Calculations on the point defect V_Ga⁰ (3-fold site) in Sr5Ga9 in C2/m, No. 12 (cell size N_atoms = 42) with r²SCAN yield a mean outward shift of the defect site's first shell of neighbours of -0.100 Å and a largest shift of a host atom of 0.131 Å.

With r²SCAN, we obtain for a neutral Al vacancy in AlBP2 in Pmn21 (32-atom cell) a mean outward shift of the defect site's first shell of neighbours of -0.216 Å and a largest shift of a host atom of 0.478 Å.